- amorphous SiO2 with 4.1 OH per nm², band of the antisymmetric C-H stretch of CH3 bonded to N (the 3rd highest in wavenumber of 3 such; one mode per cell) at the reacting site before the step O-H* + (O)2Hf(NEtMe)2* → (O)3Hf(NEtMe)* + HNEtMe (earlier: Hf(NEtMe)4 binds at O-H and loses NEtMe as HNEtMe, then the grafted group loses NEtMe as HNEtMe to another O-H), 1.5 nm² cell: r2SCAN+rVV10 (remark: such values missed their lab check in r2SCAN+rVV10; one small patch, and a learned potential made the glass) vibrational frequency in the harmonic approximation 2991 cm⁻¹, fundamental frequency in the Morse oscillator model 2854 cm⁻¹, harmonic frequency with H replaced by D 2216 cm⁻¹
- isolated Ge adatom on a 1T-PtS2 monolayer: r2SCAN+rVV10 nearest-neighbour distance to S at the preferred adsorption site 2.35 Å, adsorption height at the most stable site, measured from the clean surface's topmost atom 1.63 Å, Bader charge at the lowest-energy site 0.68 e, abs(m_s) of the adatom from Hirshfeld partitioning, lowest-energy adsorption site 0.00 μ_B
- oxidation of the Si–Ge bond in SiH(GeH3)(OH)-GeH3 (a cluster model of SiGe) by aqueous H2O2 in the presence of F⁻, 3 additional explicit water molecules, 1 M preassociated etchant, stepwise oxidation: ωB97M-V/C-PCM//B3LYP-D4 (remark: this method missed its lab check; ωB97M-V's barriers for Ge and SiGe are far above those from measured etch rates) activation free energy at 25 °C (largest rise from the reactants or any earlier minimum) 59.8 kJ mol⁻¹, log10 of the per-bond transition state theory rate in s⁻¹ at 25 °C with 1 M preformed etchant complex 2.3
- isolated Co_ad on Pt(111) (biaxial tension, ε = 1.5%): transition-state theory on PBEsol (remark: not checked against measurements) rate constant k_hop(25 °C) per path, easiest direction 1e+08 s⁻¹, rate constant k_hop(100 °C) per path, easiest direction 8.5e+08 s⁻¹, rate constant k_hop(250 °C) per path, easiest direction 9.6e+09 s⁻¹, rate constant k_hop(400 °C) per path, easiest direction 3.7e+10 s⁻¹
- rutile GeO2, Ru incorporated on the Ge sublattice: DD-RSH-CAM (remark: less sure for a partly filled d or f shell; the host's gap may be too wide) (0/+) donor level above the valence band 1.71 eV, (0/+) donor level below the conduction band 3.48 eV, (-/0) acceptor level above the valence band 3.68 eV, (-/0) acceptor level below the conduction band 1.52 eV
- amorphous Al2O3 on an amorphous InGaZnO4 substrate, O atom (bonded to 3 Ga at 1.88 to 1.98 Å; 2.3 Å from the defect's centre; 4.1 Å into the amorphous InGaZnO4 from the interface) at N on O's site with added H (charge +5; spin moment 1 μB; 3.7 Å into the amorphous InGaZnO4 from the interface) in a stack: HSE (remark: one small model of the interface; includes a wider rearrangement of the stack; an unsure alignment; atoms move off their sites) ground-state intrinsic atomic orbital charge q_IAO of O -0.76 e
- m-HfO2, pair made of Sn incorporated on the Hf sublattice and Zr incorporated on the Hf sublattice, charge state -2: r²SCAN (remark: such values missed their lab check) O 1s XPS binding energy shift from the pristine host (initial-state approximation, one atom 0.7 Å away from the defect center) -0.60 eV, initial-state O 1s ΔBE referenced to the defect-free host (1 atom, distance to defect center 2.4 Å, algebraic minimum over 2 nonequivalent sites at that distance) -0.51 eV, O 1s BE shift vs. defect-free bulk in the initial-state approximation (single atom 2.4 Å from the defect centre, higher-valued of 2 environments at this distance) -0.33 eV, O 1s XPS binding energy shift from the pristine host (initial-state approximation, one atom 2.5 Å away from the defect center) -0.49 eV, initial-state O 1s ΔBE referenced to the defect-free host (1 atom, distance to defect center 2.9 Å, algebraic minimum over 2 nonequivalent sites at that distance) -0.35 eV, O 1s BE shift vs. defect-free bulk in the initial-state approximation (single atom 2.9 Å from the defect centre, higher-valued of 2 environments at this distance) -0.28 eV
- reaction Ni(tmeda)Cl2(g) + 11 AlH(CH3)2(g) → NiAl3(s) + 6 Al(CH3)3(g) + 2 Al(CH3)2Cl(g) + tmeda(g) + 11/2 H2(g), tmeda: tetramethylethylenediamine: ωB97M(2) with measured sublimation enthalpies and rev-vdW-DF2's formation energy of the solid (remark: the same calculation in ωB97M-V missed its lab check) heat of reaction at 298 K (ΔH) -7.18 eV
- AlN(10-10) (clean surface), surface Al atom (bonded to 3 N, and to N of the adsorbate; 0.1 Å above the adsorbate-free surface's top heavy atom; one of 2 alike) beside intact adsorbed Hf(NMe2)4, areal coverage of 0.59 per square nanometer: r2SCAN on r2SCAN+rVV10 geometries (remark: partly dissociated, with a bond stretched by over 18%) Al Bader charge (ground state) 2.40 e, atoms-in-molecules (AIM) charge on Al with the core vacancy present and its charge counted 2.67 e, range of initial-state Al 2p3/2 core-level shifts among like atoms (max − min) 0.11 eV
- reactant adduct in the vapor-phase ligand-exchange step ZrH3Cl + AlH3 → ZrH4 + AlH2Cl, multiplicity: singlet: ωB97M-V//ωB97X-D3(BJ) (remark: not checked against measurements) enthalpy at 298 K with respect to the infinitely separated reactants -183.9 kJ mol⁻¹
- the gas-phase ligand exchange WOCl4 + In(CH3)3 → WO(CH3)Cl3 + In(CH3)2Cl: transition-state theory with Eckart tunneling on r2SCAN-D4//ωB97X-D3(BJ) (remark: not checked against measurements; overstated, as the saddle lies below the reactants) common logarithm of the high-pressure limiting rate coefficient in cm³ molecule⁻¹ s⁻¹ at 100 °C -14.4, common logarithm of the high-pressure limiting rate coefficient in cm³ molecule⁻¹ s⁻¹ at 200 °C -14.8, common logarithm of the high-pressure limiting rate coefficient in cm³ molecule⁻¹ s⁻¹ at 300 °C -14.9, common logarithm of the high-pressure limiting rate coefficient in cm³ molecule⁻¹ s⁻¹ at 400 °C -15.1
- gas-phase abstraction Co(EtCp)2 + CH3 → Co(cyclo[C(CH2CH2)CHCHCHCH])(EtCp) + CH4: transition-state theory with Eckart tunneling on PBE0-D3(BJ)//ωB97X-D3(BJ) (remark: not checked against measurements) common logarithm of the high-pressure limiting rate coefficient in cm³ molecule⁻¹ s⁻¹ at 100 °C -17.9, common logarithm of the high-pressure limiting rate coefficient in cm³ molecule⁻¹ s⁻¹ at 200 °C -17.1, common logarithm of the high-pressure limiting rate coefficient in cm³ molecule⁻¹ s⁻¹ at 300 °C -16.5, common logarithm of the high-pressure limiting rate coefficient in cm³ molecule⁻¹ s⁻¹ at 400 °C -16.0
- monoclinic ordered Ga0.125Al0.875N (space group Cm), K incorporated on the Al sublattice, chemically ordered alloy, 2a site, 4 N neighbors, mean bond length 1.90 Å: DD-RSH-CAM (remark: a lower state may be missing) ZPL (e⁻ capture at q = -1) 3.12 eV, reorganization energy for electron capture by the q = -1 defect 0.87 eV, average vibrational quantum for electron capture by a centre of charge -1 71 meV, Huang–Rhys factor S (lower bound, electron capture, q = -1) 12.3, classical ΔE_b for nonradiative electron capture at charge -1 1.46 eV, vertical emission energy for radiative electron capture by the -1 state 2.25 eV
- H-terminated diamond(001)-(2×1), neutral As atom on C's site, surface cell area 1.01 nm²: r2SCAN+rVV10 (remark: a carrier lies partly on the slab's underside; its electronic state is in doubt) Bader charge of the As atom (in the third atomic layer (between the dimer rows)) 1.62 e, Bader charge of the As atom (in the third atomic layer (under a dimer row)) 1.70 e, Bader charge of the As atom (in the fourth atomic layer (between the dimer rows)) 1.65 e, Bader charge of the As atom (in the fourth atomic layer (under a dimer row)) 1.75 e, QTAIM charge of the As atom in the sixth atomic layer 1.71 e, Bader charge of the As atom (in the ninth atomic layer) 1.72 e
- the reaction ZrCp2Cl2* + Al(N(CH3)2)2* → ZrCp2Cl* + Al(N(CH3)2)2Cl* on Al-terminated D023-ZrAl3(110): harmonic transition-state theory on RPBE//rev-vdW-DF2 log10 of the forward rate constant in s⁻¹ at 200 °C, per site at unit coverages -1.0, log10 of the forward rate constant in s⁻¹ at 300 °C, per site at unit coverages 1.2, log10 of the forward rate constant in s⁻¹ at 400 °C, per site at unit coverages 2.7, log10 of the reverse rate constant in s⁻¹ at 300 °C, per site at unit coverages 0.4
- ferroelectric LiNbO3, interstitial Pd atom: r2SCAN with HSE06 band edges (remark: a lower state may be missing; an unsure finite-size correction; a charge may not be stable; the guest may have taken a host atom's site) ZPL (e⁻ capture at q = +4) 2.53 eV, reorganization energy for electron capture by the q = +4 defect 1.07 eV, average vibrational quantum for electron capture by a centre of charge +4 63 meV, Huang–Rhys factor S (lower bound, electron capture, q = +4) 17.0, classical ΔE_b for nonradiative electron capture at charge +4 0.50 eV, emission FWHM at 300 K for electron capture in charge state +4 0.67 eV